DFT results

- tetragonal NiCuAl2 (P4/mmm): MACE-MPA-0 (machine-learned potential) lowest zone-center optical phonon frequency (negative if imaginary) 133.7 cm^-1
- trigonal GeSi3 (P3m1): PBEsol single-crystal elastic constant C33 200.9 GPa, single-crystal elastic constant C44 46.13 GPa